Computed values

Sr2Pd4AuGa3 (P-4m2) | DFT-r2SCAN | resistivity times mean free path along worst axis: 26.8 ×10⁻¹⁶ Ω m²
V3CSb (Cmcm, no. 63) | DFT-r2SCAN | resistivity times mean free path along worst axis: 76.0 ×10⁻¹⁶ Ω m²
YbGa4 (I4/mmm) | DFT-r2SCAN | resistivity times mean free path along worst axis: 46.8 ×10⁻¹⁶ Ω m²
Hf6TiIn (P4/mmm, no. 123) | DFT-r2SCAN | resistivity times mean free path along worst axis: 21.9 ×10⁻¹⁶ Ω m²
Ta3VW6 (P2_1/m, no. 11) | DFT-r2SCAN | resistivity times mean free path along worst axis: 10.2 ×10⁻¹⁶ Ω m²
Ba3Pt2 (R-3m, no. 166) | r²SCAN+rVV10 | resistivity times mean free path along worst axis: 40.7 ×10⁻¹⁶ Ω m²
Ca2Ir2Ga3Sn (Cm, no. 8) | DFT-r2SCAN | resistivity times mean free path along worst axis: 30.8 ×10⁻¹⁶ Ω m²
CaYAg3 (Cmcm) | DFT-r2SCAN | resistivity times mean free path along worst axis: 19.2 ×10⁻¹⁶ Ω m²
La2Mg12Ag5 (R-3m) | DFT-r2SCAN | resistivity times mean free path along worst axis: 22.3 ×10⁻¹⁶ Ω m²
Mg5Au2In2 (Cmce, no. 64) | DFT-r2SCAN | resistivity times mean free path along worst axis: 16.6 ×10⁻¹⁶ Ω m²
SrRu2GeP (I4mm, no. 107) | DFT-r2SCAN | resistivity times mean free path along worst axis: 19.3 ×10⁻¹⁶ Ω m²
Cu4Te2SeS (I-42m) | DFT-r2SCAN | resistivity times mean free path along worst axis: 19.3 ×10⁻¹⁶ Ω m²
YSc2Rh (Cmcm, no. 63) | DFT-r2SCAN | resistivity times mean free path along worst axis: 37.5 ×10⁻¹⁶ Ω m² | spin polarisation of current: 13 %
Ca3Ag2Ga7 (R-3m) | DFT-r2SCAN | resistivity times mean free path along worst axis: 21.5 ×10⁻¹⁶ Ω m²
Sr2CaPdPt8 (R-3m, no. 166) | DFT-r2SCAN | resistivity times mean free path along worst axis: 29.8 ×10⁻¹⁶ Ω m²
LuIr3B2 (P6/mmm) | DFT-r2SCAN | resistivity times mean free path along worst axis: 25.5 ×10⁻¹⁶ Ω m²
La8AgIn2 (Immm, no. 71) | DFT-r2SCAN | resistivity times mean free path along worst axis: 25.6 ×10⁻¹⁶ Ω m²
Ba2CaCu4O8 (Cmmm) | DFT-r2SCAN | resistivity times mean free path along worst axis: 344 ×10⁻¹⁶ Ω m²
CaYAu5Ga2 (P4/mmm, no. 123) | DFT-r2SCAN | resistivity times mean free path along worst axis: 15.1 ×10⁻¹⁶ Ω m²
TiNi9Ge2 (P4/mmm) | DFT-r2SCAN | resistivity times mean free path along worst axis: 27.7 ×10⁻¹⁶ Ω m²
Pd5Pt6Zn (Immm, no. 71) | DFT-r2SCAN | resistivity times mean free path along worst axis: 9.09 ×10⁻¹⁶ Ω m²
Y2Ge (Cmcm, no. 63) | DFT-r2SCAN | resistivity times mean free path along worst axis: 82.5 ×10⁻¹⁶ Ω m²
Y3Ag4Al2 (C2/m) | DFT-r2SCAN | resistivity times mean free path along worst axis: 23.1 ×10⁻¹⁶ Ω m²
Ti3TaC2N2 (R-3m, no. 166) | DFT-r2SCAN | resistivity times mean free path along worst axis: 8.48 ×10⁻¹⁶ Ω m²
CaCu2Ga5 (Immm) | DFT-r2SCAN | resistivity times mean free path along worst axis: 18.6 ×10⁻¹⁶ Ω m²
Hf4Ti2C3P3 (C2/c, no. 15) | DFT-r2SCAN | resistivity times mean free path along worst axis: 57.2 ×10⁻¹⁶ Ω m²
MgV2Ir3 (P4/mmm, no. 123) | DFT-r2SCAN | resistivity times mean free path along worst axis: 18.6 ×10⁻¹⁶ Ω m²
Mg3InGa8 (P3m1) | DFT-r2SCAN | resistivity times mean free path along worst axis: 19.1 ×10⁻¹⁶ Ω m²
ZrTiNb (Pm, no. 6) | DFT-r2SCAN | resistivity times mean free path along worst axis: 27.9 ×10⁻¹⁶ Ω m²
MgAuAl4Ge2 (R-3m) | DFT-r2SCAN | resistivity times mean free path along worst axis: 45.3 ×10⁻¹⁶ Ω m²
Sc6CoRu (I4/mmm, no. 139) | DFT-r2SCAN | resistivity times mean free path along worst axis: 31.8 ×10⁻¹⁶ Ω m² | spin polarisation of current: 56 %
Ba3Nb2MoO9 (P-3m1, no. 164) | r²SCAN+U | resistivity times mean free path along worst axis: 50.4 ×10⁻¹⁶ Ω m² | spin polarisation of current: -100 %